According to DFT-r2SCAN, Mg2LaN2 (space group P-3m1) has a density of 5.02 g/cm3, a formation energy with respect to competing phases of 149 meV per atom, a cohesive energy of the solid of 4.31 eV per atom and a density of states at the Fermi energy of 0.26 per eV per atom.
At the r2SCAN+U level, CrBe2CuO4 (space group P-3m1) shows a density of 4.70 g/cm3 and a formation energy with respect to competing phases of 41 meV per atom.